First-principles data

According to DD-r2SCAN, a Si interstitial in 3C-CSi (spin magnetic moments of 1 and 0 μB in charge states +1 and 0, respectively) (remark: one charge is never the lowest (negative U); such values missed their lab check) has a Franck–Condon relaxation energy in charge state +1 after a vertical transition from charge state 0 of 0.33 eV, a Huang–Rhys factor S for relaxation in charge state +1 from the geometry of charge state 0 of 4.5, an accepting-mode phonon energy ħΩ for charge state +1, along the +1/0 configuration coordinate of 65 meV, a Franck–Condon relaxation energy in charge state 0 after a vertical transition from charge state +1 of 0.30 eV, a Huang–Rhys factor S for relaxation in charge state 0 from the geometry of charge state +1 of 4.2 and an accepting-mode phonon energy ħΩ for charge state 0, along the +1/0 configuration coordinate of 63 meV.
At the r²SCAN level, the H interstitial next to a Si dopant on a Hf site in monoclinic HfO2 [P2_1/c] (spin magnetic moments of 1 and 0 μB in charge states 0 and -1, respectively) (remark: one charge is never the lowest (negative U); from an extrapolated curve; such values missed their lab check) shows a Franck–Condon relaxation energy in charge state 0 after a vertical transition from charge state -1 of 1.90 eV.
At the r²SCAN level, a Re dopant on an Al site in AlN (spin magnetic moments of 1 and 2 μB in charge states +3 and +2, respectively) (remark: such values missed their lab check) shows a Franck–Condon relaxation energy in charge state +3 after a vertical transition from charge state +2 of 0.66 eV, a Huang–Rhys factor S for relaxation in charge state +3 from the geometry of charge state +2 of 9.4, an accepting-mode phonon energy ħΩ for charge state +3, along the +3/+2 configuration coordinate of 60 meV, a Franck–Condon relaxation energy in charge state +2 after a vertical transition from charge state +3 of 0.70 eV, a Huang–Rhys factor S for relaxation in charge state +2 from the geometry of charge state +3 of 9.9 and an accepting-mode phonon energy ħΩ for charge state +2, along the +3/+2 configuration coordinate of 61 meV.
According to r²SCAN, the H interstitial next to an O dopant on a N site in GaN (total magnetic moment 1 μB for q = +1 and 0 μB for q = 0, metastable configuration at q = 0) (remark: one charge is never the lowest (negative U); the pair isn't bound at some charges; one charge would lose its carrier to a band; such values missed their lab check) has a Franck–Condon relaxation energy in charge state +1 after a vertical transition from charge state 0 of 0.88 eV, a Huang–Rhys factor S for relaxation in charge state +1 from the geometry of charge state 0 of 21, an accepting-mode phonon energy ħΩ for charge state +1, along the +1/0 configuration coordinate of 38 meV, an accepting-mode phonon energy ħΩ for charge state 0, along the +1/0 configuration coordinate of 28 meV and a photoluminescence linewidth at 0 K for recombination of a valence-band hole with the defect in charge state 0 of 0.47 eV.